Calculations on MnNiZnO₄ in #74 with r²SCAN yield a heat of formation of -1.73 eV per atom.
In the lab, SrY2O4 (Pnma) shows a density of 5.28 g/cm³ (ceramic, 298 K, bulk density of sintered sample, 98.8% dense). With r2SCAN+U, we obtain for strontium yttrium oxide (SrY₂O₄) in #63 a D_calc of 5.26 g cm⁻³ and an E_hull (compound itself excluded from the hull) of 32 meV per atom.
When PbGeS3 (P21/c) is measured, the band gap is 2.4 eV (monoclinic). Calculations on PbGeS3 in P21/c with HSE06 yield a computed energy gap of 2.70 eV.
With r²SCAN, we obtain for RbNp3O8 in Cm a volume per atom of 17.5 Å^3/atom.
With r2SCAN+U, we obtain for FeCoTeO₆ in #102 a volume per atom of 10.6 Å^3/atom.
With r²SCAN, we obtain for CrPS in #31 a largest atom-resolved magnetic moment of 2.77 Bohr magnetons, a saturation magnetization of 0.70 T and a ferromagnetic stabilization energy relative to the lowest competing magnetic order of 20 meV per magnetic atom.
Calculations on SrSe₇O₁₅ in #7 with r2SCAN+rVV10 yield a net magnetic moment μ of 0.00 Bohr magnetons per atom.
Calculations on PtSrB in #198 with r²SCAN yield an incompressibility of 104 GPa.
With r2SCAN+U+rVV10, we obtain for manganese(III) oxide (Mn₂O₃) in #15 a net magnetic moment μ of 0.00 Bohr magnetons per atom.
With r²SCAN, we obtain for Y₄Ce₃O₁₂ in #146 a net magnetic moment μ of 0.00 Bohr magnetons per atom.
Calculations on rutile MnF2 in P42/mnm with r2SCAN+U yield an energy lowering from the trial's own spin structure to the most stable one found, whether collinear or non-collinear of 0.0 meV per magnetic atom, an energy gain of noncollinear order at fixed geometry of 0.0 meV per magnetic atom, a stabilisation energy of non-collinear magnetic order with respect to the lowest-energy collinear order of 0.0 meV per magnetic atom, an energy gain of noncoplanar order over the lowest coplanar or collinear state of 0.0 meV per magnetic atom, an energy of the FM state above the lowest magnetic order (collinear or noncollinear) of 18 meV per magnetic atom and a magnetisation μ₀M with spins free to rotate of 0.00 T.
With r²SCAN, we obtain for In₂Co in #70 (remark: the magnetic order is undecided) a largest atom-resolved magnetic moment of 1.52 Bohr magnetons, a saturation magnetization of 0.00 T, an absolute spin polarisation at the Fermi level of 0.0 % and a ferromagnetic stabilization energy relative to the lowest competing magnetic order of -9 meV per magnetic atom.
Calculations on Ca2CrOsO6 in R-3 with r2SCAN+U yield a largest atom-resolved magnetic moment of 2.28 Bohr magnetons, a saturation magnetization of 0.00 T and a ferromagnetic stabilization energy relative to the lowest competing magnetic order of -173 meV per magnetic atom.
Calculations on NbCsOBr₄ in #5 with r2SCAN+rVV10 yield a net magnetic moment μ of 0.00 Bohr magnetons per atom.
Calculations on BiXeF₉ in #2 with r2SCAN+D4 yield a heat of formation of -1.39 eV per atom.
With r²SCAN, we obtain for Fe₂Cu₂Ba₄O₉ in #5 a computed energy gap of 0.87 eV.